inward diffusion of F at the Si-terminated ZrSi2(021) surface, axes c < a < b, the most weakly bound atom of an adsorbed layer of 9.8 F atoms/nm² (6 per cell), with the others left on the surface, from its most stable site on the surface to that up to 2.58 Å deep / rev-vdW-DF2 (remark: not checked against measurements; a whole plane shifted sideways, so it may depend on the slab's size; the saddle leads to a state with another adatom moved) / Ea (overall, without ZPE): 4.11 eV / change in the energy barrier on including zero-point energy: 0 eV / rate prefactor ν at 300 °C: 2.8e+12 s⁻¹
SiO₂(101) (α-cristobalite, single SiOH: 4.9 nm⁻²), C atom (in C4H10BO2; bonded to 3 H and C; one of 2 alike) of the adsorbed product of the step O-H* + B(OEt)3 → O-B(OEt)2* + EtOH, at a coverage of 0.61/nm² / PBEsol ΔSCF on r2SCAN+rVV10 geometries (remark: not checked against measurements; the product may have lower forms) / core-level C 1s binding-energy shift (relative to C bonded to 3 H and C in gaseous B(OEt)3): -0.24 eV
hydroxyl-covered monoclinic HfO₂(1̄11) with OH densities of 2.3 nm⁻² (terminal) and 2.3 nm⁻² (bridging), N atom (in C12H29N3Ta; bonded to C and Ta, and to Hf of the surface) of the adsorbed product of the step O-H* + Ta(NtBu)(NEt2)3 → O-Ta(NtBu)(NEt2)2* + HNEt2, at a coverage of 0.76/nm² / r2SCAN ΔSCF on r2SCAN+rVV10 geometries (remark: its lab check passed, but had no case like this; the product may have lower forms) / binding energy Eb of the nitrogen 1s level with respect to the vacuum level of the surface without adsorbates (calibrated to one measured line): 401.45 eV
β-Ga₂O₃ (C2/m, monoclinic), V(O)-Li(Ga), CN(Ga site) = 4 O at 1.84 Å on average, CN(O site) = 3 Ga at 1.91 Å on average, total moment 1 μ_B in the +1 charge state and 0 μ_B in the 0 charge state / DD-r2SCAN (remark: the host also self-traps holes; such values missed their lab check) / vertical optical emission energy, defect to valence band, charge 0 before capture: 0.47 eV / vertical photoionisation energy for hole release from charge state +1: 3.23 eV
Hf1 O4 Zr1 (Pc, monoclinic), V(O)-Mg(Hf), polar orthorhombic phase, Hf and Zr in alternate (001) planes, charge -1, spin 1/2, on the O site with 2 Hf and 1 Zr at a mean 2.11 Å, about C1 symmetry, nucleus: Zr with 6 O at 2.02 to 2.23 Å, with the most spin / DD-PBE0 on HSE06 geometries (remark: the isotropic part is numerically unsure by about 3 MHz; the isotropic part lacks core polarization) / isotropic ⁹¹Zr HFCC: -88.3 MHz
ZrS₂/CuGaP₂Se₆ heterostructure (monolayer on polar monolayer), √3×√3-on-1×1 heterostructure, rotation angle θ = 30°, misfit strain in the polar layer, which is polarized toward the ZrS₂ on its Cu-containing side / r2SCAN+rVV10 (remark: not checked against measurements) / Ev(ZrS₂) − Ev(polar layer): -1.026 eV / ZrS₂ VBM vs. vacuum below the polar layer: -7.052 eV / conduction band offset of ZrS₂ relative to the polar layer: -0.712 eV / EC of ZrS₂ relative to E_vac on the polar-layer side of the stack: -5.513 eV
a-InGaZnO₄ model prepared by cooling at 3 K/ps, O atom (bonded to 1 In, 1 Ga and 1 Zn; 3.62 Å from the defect) at interstitial H (charge +1; as a hydroxyl; nearest metals Zn at 2.3 Å, Zn at 2.4 Å, Zn at 2.5 Å, Ga at 2.6 Å and In at 2.9 Å) / DFT (r2SCAN) (remark: not checked against measurements; a learned potential made the glass; includes a lasting rearrangement of the glass; without the cell's charged background, about 0.2 eV higher per unit of positive charge; with the core hole its sign may differ) / initial-state O 1s binding energy relative to the average for oxygen in the defect-free film: 0.03 eV / defect-induced initial-state shift in the O 1s binding energy of the same atom: -0.02 eV
bare TiN(100), ordered monolayer of the alcohol C18H38O (R-OH → RO* + ½ H2, R = octadecyl), 3.2 molecules per nm², 2 per cell / rev-vdW-DF2 (remark: this kind of calculation missed its lab check; such tilts were far too large) / mean polar angle of the tail axes w.r.t. the surface normal: 56 °
reaction Al(CH3)3* → Al(CH3)2* + CH3* on Rh(111) precovered with 1.3 hfac per nm², 1.57 nm² cell, hfac: hexafluoroacetylacetonate / harmonic transition-state theory on r2SCAN+rVV10//rev-vdW-DF2 (remark: the same calculation in rev-vdW-DF2 missed its lab check on clean surfaces' barriers; an adsorbed state may be short-lived; the slab's lower magnetic state isn't used; may be too fast, as any rise to the separated fragments isn't counted) / log10 of the forward rate coefficient in s⁻¹ at 200 °C: 10.5 / log10 of the forward rate coefficient in s⁻¹ at 300 °C: 10.9 / log10 of the forward rate coefficient in s⁻¹ at 400 °C: 11.2
Si(100)-(2×1), with one NH2 and one H on each dimer, and every NH2 on the same side of the row, etch step (*Si)2(*SiH)Si(NH2) + HF(g) + H2O(g) → (*Si)2SiF(NH2) + *SiH2 + H2O(g) (HF breaking the Si-Si dimer bond, with H2O as the proton's relay), 1.18 nm² cell / rev-vdW-DF2//r2SCAN+rVV10 (remark: not checked against measurements) / combined adsorption energy E_ads of both molecules in the pre-reaction complex (negative if favourable): -1.37 eV
NH₂NH* on Ru(101̄5) at an acac precoverage of 1.8 nm⁻², 1.69 nm² cell, acac: acetylacetonate / rev-vdW-DF2 / shortest adsorbate-to-substrate N–Ru bond distance: 2.08 Å / longest N–H bond in the adsorbed species: 1.03 Å / r(N–N) within the adsorbate: 1.42 Å
the aqueous cleavage of the Zn-O bond of Zn(OH)(H2O)2-OZn(OH)(H2O)2 (a cluster model of an oxide of In, Ga, Zn or Sn, such as IGZO or ITO) by HO2⁻ (keeping its O-O bond), 3 further explicit waters, etchant at 1 mol/L, a path on which the metal first binds the new group / PBE0-D3(BJ)/SMD//B3LYP-D4 (remark: this method missed its lab check; the change with temperature is unreliable; the metal has fewer neighbors than in many solids, so may react far more easily than its film; the metal may hold too few waters; ωB97M-V's barriers on metals are below measured ones; forms with a further bridge, which can be much lower, were left out) / log10 of the pseudo-first-order Eyring rate constant per bond in s⁻¹ at 80 °C and 1 mol/L etchant: 8.1
chlorine-covered germanium (110) surface, reaction GeCl2(g) + Cl* → GeCl3* (insertion in a surface bond) at a surface Ge atom, 1.36 nm² surface cell / r2SCAN+rVV10 (remark: includes the strain of a crowded layer) / zero-point vibrational energy (ZPVE) correction to the barrier height, measured from the adsorbed state: 0.01 eV / zero-point vibrational contribution to the energy of the activated complex, relative to the separated reactants: 0.02 eV / ZPE(adsorbed state before reaction) − ZPE(separated reactants): 0.01 eV / zero-point correction to ΔE_rxn, from the separated reactants to the product: 0.04 eV
ZrO₂ in the polar orthorhombic Pca2_1 structure with N substituted on 1.56% and H on 1.56% of the anion sites, fully relaxed Zr₃₂O₆₂NH supercell / r2SCAN+rVV10 / V/N_cation: 33.92 Å³ / ⟨δ_polar⟩ of the anions from fluorite sites: 0.285 Å
SiH₂Cl₂ on CH₃O-covered, Si-terminated NbSi₂(101̄2) (CH₃O coverage 7.8 nm⁻²), surface cell area 1.53 nm² / rev-vdW-DF2 (remark: this method missed its lab check on clean surfaces; the surface itself rearranges; an adsorbed state may be short-lived; it may split as it lands; it binds differently on the clean surface) / coverage-induced change in adsorption energy from the clean surface (positive if weaker): 0.66 eV
amorphous Al2O3 on amorphous InGaZnO4, Al atom (bonded to 4 O at 1.68 to 1.87 Å; 3.0 Å from the defect's centre; 1.9 Å into the amorphous Al2O3 from the interface) at an O vacancy with added S (charge +6; 0.9 Å into the amorphous InGaZnO4 from the interface) in a stack / hybrid DFT (HSE06) (remark: one small model of the interface; includes a wider rearrangement of the stack; an unsure alignment; atoms move off their sites) / IAO-derived net atomic charge q(Al) in the ground state: 1.34 e
α-GaN, Rh(Ga), charge 0, spin 1, about C3v symmetry, nucleus: Ga with 4 N at 1.94 to 1.95 Å, 6.39 Å from the atom with the most spin, mean of 6 alike / hybrid DFT (HSE06) (remark: the isotropic part lacks core polarization) / isotropic hyperfine parameter a(⁶⁹Ga): 2.50 MHz / Ga-69 dipolar hyperfine constant A_dip (A∥ = A_iso + 2A_dip): 0.26 MHz
the reaction SiCl2* → SiCl* + Cl* on Si-terminated Mo3Si(110) precovered with 14.8 N per nm², 1.35 nm² cell / rev-vdW-DF2 (remark: this method missed its lab check on clean surfaces' barriers; the layer has a lower arrangement that the search missed; the surface itself rearranges; may include a further rebuilding of the surface) / TS energy shift, covered minus clean surface, gas-referenced: 0.08 eV
reaction 2 MoOCl4(g) + 2 SiH3CH3(g) → MoSi2(s) + MoO2Cl2(g) + 3 Cl2(g) + 3 H2(g) + 2 CH3(g) / optB88-vdW//rev-vdW-DF2 (remark: this method missed its lab check, putting depositions too far uphill) / electronic energy change of the reaction, ΔE: 9.45 eV / ΔrG at 200 °C, pi = 1 bar for every gas: 6.13 eV / ΔrG at 300 °C, pi = 1 bar for every gas: 5.52 eV / ΔrG at 400 °C, pi = 1 bar for every gas: 4.91 eV
single Co impurity atom in H-free SiOC glass with 9% C, charge state +1, averaged over the lowest-energy site in each cell / DFT (r2SCAN) (remark: this method missed its lab check; the glass is a bond-switching model) / minimum interatomic distance to Co: 2.01 Å
zinc-blende GaP (F-43m), Hf on Ga's site, net spin 0 μB at charge +1 and 1 μB at charge 0 / hybrid DFT (HSE06) (remark: from an extrapolated curve; such barriers missed their lab check, and real ones can be far lower) / classical electron capture barrier at charge +1 from the configuration coordinate diagram: 1.01 eV
Ca- and Nb-codoped o-ZrO₂ (Pca2₁), Ca at 3.12% and Nb at 6.25% of the cation sublattice, unstressed, one Zr₂₉Nb₂CaO₆₄ SQS, +P to −P along the lowest unconstrained path located, 32 f.u. switched / HSE06 on r2SCAN+rVV10 geometries (remark: not checked against measurements) / ferroelectric switching energy barrier: 28.3 meV per formula unit
Pca2₁ ZrO₂ with 6.25% Sn on the cation sites, (001)-oriented film at +2% epitaxial strain, biaxial, one Zr₃₀Sn₂O₆₄ special quasirandom structure, uniform switching through the Pbcm phase, oxygen ions passing through the cation planes / DFT (r2SCAN) (remark: the same calculation in r2SCAN+rVV10 missed its lab check; real films switch at far lower fields) / theoretical intrinsic coercivity from the steepest slope of the polarization-reversal path, forward: 14.7 MV/cm / intrinsic coercive field for backward switching, from the steepest slope of the energy path: 14.7 MV/cm
amorphous indium zinc oxide with an atomic In:Zn ratio of 1:5, Zn atom (bonded to 4 O; to 5 O without the defect; 2.08 Å from the defect) at an O vacancy (charge 0; the missing O was bonded to 4 Zn; nearest metals Zn at 1.7 Å, Zn at 1.8 Å, Zn at 1.9 Å, Zn at 2.1 Å and Zn at 3.2 Å) / DFT (r2SCAN) (remark: not checked against measurements; a learned potential made the glass; it may ionize in a larger cell; with the core hole its sign may differ) / initial-state Zn 1s binding energy relative to the average for zinc in the defect-free film: 0.46 eV / defect-induced initial-state shift in the Zn 1s binding energy of the same atom: 0.72 eV